Simulation summary

orthorhombic HfO2 (Pca21, No. 29) with 12.5% of its cations replaced by Al, one (001) cation plane being filled before the adjacent one is started, and 3.12% of its O sites left vacant to balance the charge, mechanically free Hf28Al4O62 cell, single-domain switching, spacer layers turning polar and polar layers nonpolar | r²SCAN (remark: the same calculation in r2SCAN+rVV10 missed its lab check; real films switch at far lower fields) | forward intrinsic coercive field (maximum-slope estimate from the switching path): 7.7 MV/cm | ideal coercive field from the steepest point of the switching energy profile, backward: 5.1 MV/cm
adlayer of atomic N on Mo/N-terminated β-Mo2N(001), supercell area of 1.08 nm² | r2SCAN+rVV10//rev-vdW-DF2 (remark: not checked against measurements) | average formation energy per adsorbed species at 16.7 per square nanometre, relative to N2 in the gas phase: -0.39 eV
gaseous InMe2(NiPr2), name: (diisopropylamido)dimethylindium | PBE0-D3(BJ)//ωB97X-D3(BJ) (remark: not checked against measurements) | vertical ionization energy: 7.05 eV | adiabatic ionization energy (AIE): 6.44 eV | electron affinity (adiabatic): 0.32 eV | vertical electron detachment energy of the anion: 1.02 eV
Si–C scission (cluster: SiF3-CH3, model for: low-k OSG, etchant: aq. HF2⁻), no further explicit waters, etchant at 1 mol/L, associative path | DLPNO-CCSD(T)/CBS//B3LYP-D4 plus ωB97M-V/SMD solvation (remark: this method missed its lab check; with so few waters the separated reactants lie too high, so the etchant seems too reactive) | overall free-energy barrier ΔG‡ (25 °C, largest climb from the reactants or any earlier minimum): 124.2 kJ/mol | log10(k_Eyring/s⁻¹) per bond at 25 °C with 1 mol/L etchant: -9.0
amorphous HfO2 on amorphous In3GaZn2O8, O atom (bonded to 2 Zn at 1.95 to 2.04 Å and 2 In at 2.11 to 2.18 Å; 3.5 Å into the amorphous In3GaZn2O8 from the interface) in a stack | HSE06 ΔSCF (remark: atoms' shifts narrowly missed their lab check; one small model of the interface) | O 1s CLS vs. mean BE inside a-In3GaZn2O8: 0.07 eV
gas-phase reaction NHCHCHNH → NHCHCNH + H | r2SCAN-D4//PBE0-D3(BJ) (remark: not checked against measurements) | molar enthalpy of reaction at 298 K: 362.9 kJ/mol
gaseous MoO2HCl⁺, doublet, rearranged, cation of: chlorohydridodioxomolybdenum | ωB97X-D3(BJ) | shortest molybdenum–oxygen distance: 1.623 angstrom | Mo–H distance: 2.654 angstrom | Mo–Cl distance: 2.176 angstrom
bare MgO(100), surface Mg atom (bonded to 5 O, and to O of the adsorbate; 0.1 Å above the adsorbate-free surface's top heavy atom) beside intact adsorbed EtOH, coverage 0.71 per nm² | PBEsol ΔSCF on r2SCAN+rVV10 geometries | Mg 2p3/2 CLS relative to the substrate component: 0.55 eV
extra Mg atom in methyl-doped organosilicate glass (SiCOH) at one CH3 to three Si, lowest-energy site per supercell, averaged over supercells | PBEsol on r2SCAN geometries (remark: not checked against measurements; the glass is a bond-switching model) | (2+/0) transition level above the valence band: 2.98 eV
an isolated pair of neutral Cd and La atoms, lowest electronic state found, relative to the separate atoms | scalar-relativistic MP2 (remark: not checked against measurements; less sure, as one determinant describes the pair poorly) | interatomic potential at 2.2 Å: 3.216 eV
F on O's site in a stack of orthorhombic Hf0.5Zr0.5O2 between W(001) electrodes with 6.0 more O per nm², o-Hf0.5Zr0.5O2, interface 2, distance to outer electrode plane 8.9 Å, first shell 2 Hf + 1 Zr, 7.5×10¹³/cm² | HSE06 (remark: one site in one model; not checked against measurements) | formation energy with EF at the electrode Fermi level, relative to F2 and O2 molecules: -0.15 eV
the reaction MoOCl4(g) + 3 HCOOH(g) → Mo(s) + 3 CO2(g) + 4 HCl(g) + H2O(g) | ωB97M(2) with measured sublimation enthalpies (remark: the same calculation in ωB97M-V missed its lab check) | heat of reaction at 298 K (ΔH): -0.85 eV
amorphous phase of In-Ga-Zn-O with 1:4:1 cation stoichiometry, O atom (neighbours Ga at 1.87 Å (which has 4 O), Ga at 1.91 Å (4 O), Ga at 1.95 Å (4 O); 2.6 Å from the defect) at an O vacancy (charge +1; the missing O was bonded to 3 Ga; nearest metals Ga at 1.7 Å, Ga at 2.0 Å, Ga at 2.1 Å, Ga at 2.8 Å and Ga at 3.4 Å) | HSE06 on r2SCAN geometries (remark: not checked against measurements; a learned potential made the glass; this form is never the stable one in HSE06) | isotropic ¹⁷O hyperfine constant a_iso: -43.6 MHz | ¹⁷O hyperfine tensor eigenvalue closest to zero: -35.5 MHz | intermediate-magnitude ¹⁷O A-tensor principal component: -35.9 MHz | ¹⁷O hyperfine principal value (largest in magnitude): -59.4 MHz
reaction SiF* → F* + Si* on Si-terminated hexagonal MoSi2(10-11) | rev-vdW-DF2 (remark: this method missed its lab check) | activation energy (Ea) relative to the adsorbed reactant state: 1.03 eV
ionizing electron–PH2(CF3) collision producing PH2 + CF3⁺ + 2e in the gas phase | r2SCAN-D4//ωB97X-D3(BJ) (remark: not checked against measurements) | thermochemical threshold Eth(0 K): 11.93 eV
gas-phase ion-pair dissociation e⁻ + MoO2I2 → MoOI2⁺ + O⁻ + e⁻ | PBE0-D3(BJ)//ωB97X-D3(BJ) (remark: not checked against measurements) | thermochemical threshold Eth(0 K): 13.04 eV
wurtzite AlN with Zn on 8.33% of the cation sites and Ti on 8.33% of the cation sites, (0001) film at 0% biaxial strain, one quasi-random Al40Zn4Ti4N48 cell | r²SCAN (remark: the same calculation in r2SCAN+rVV10 missed its lab check) | high-frequency dielectric constant perpendicular to the c axis: 4.68 | high-frequency relative permittivity ε∞ along c: 5.08
amorphous In-Ga-Zn oxide (In:Ga:Zn = 3:1:1), Ga atom (neighbours O at 1.88, 1.90, 1.93 and 2.03 Å; H at 1.66 Å; nearest metal Zn at 2.89 Å; 1.66 Å from the defect) at an O vacancy holding two H (charge 0; as two H on metals; the missing O was bonded to 3 In and 1 Ga; nearest metals Ga at 1.8 Å, In at 2.3 Å, In at 2.7 Å, In at 2.7 Å and In at 3.4 Å) | r²SCAN (remark: such values missed their lab check; a learned potential made the glass) | NQCC C_Q for Ga-71: 5.4 MHz | EFG asymmetry parameter η: 0.43
Σ9 (221)[1-10] symmetric tilt grain boundary in fluorite NiSi2 | r²SCAN (remark: not checked against measurements) | W_sep: 1.67 J m⁻²
ZrCl4 in P2/c | rev-vdW-DF2 (remark: has imaginary modes) | maximum phonon frequency without non-analytical term correction (NAC): 400 cm^-1 | ZPE: 0.032 eV atom⁻¹ | lattice vibrational entropy at T = 298 K per mol of formula units: 184.1 J/(mol K)
amorphous SiO2 with 4.1 OH per 100 Å² of surface, reaction O-H* + Ru(EtCp)2 → O-Ru(EtCp)* + EtCpH (Ru(EtCp)2 = bis(ethylcyclopentadienyl)ruthenium) at a full inhibitor layer of pivalic acid (bound by tBuCOOH + OH* → C5H9O2* + H2O; 2.8 per nm²), surface cell area 1.45 nm², p = 10 Pa | transition-state theory on optB88-vdW//r2SCAN+rVV10 (remark: not checked against measurements; one patch of a glass that a learned potential made; the slab has a lower form; with estimated vibrations) | log10(net TOF / s⁻¹) at 150 °C, without competing reactions: -30.3 | log10(net TOF / s⁻¹) at 250 °C, without competing reactions: -25.2 | log10(net TOF / s⁻¹) at 350 °C, without competing reactions: -21.6
the reaction cyclo[CH2CH2CH2CHCH2CH2CHCH]* → cod* + H* on Cu(111), cod: 1,5-cyclooctadiene | RPBE//rev-vdW-DF2 (remark: not checked against measurements) | energy of reaction with all species adsorbed separately: -0.39 eV
the gas-phase dissociative ionization e⁻ + SeF5 → SeF4 + F⁺ + 2 e⁻ | r2SCAN-D4//ωB97X-D3(BJ) (remark: not checked against measurements) | thermochemical threshold Eth(0 K): 19.06 eV
layered hexagonal AlN alloyed with In (41.7% of the cation sublattice), flat layers imposed, 0 GPa, Al28In20N48 quasirandom supercell, single configuration | HSE06 on r2SCAN+rVV10 geometries (remark: not checked against measurements) | valence-band-edge shift from the wurtzite phase, referenced to the anions: 0.65 eV | CBM offset from the wurtzite phase with alignment at the anions: 0.18 eV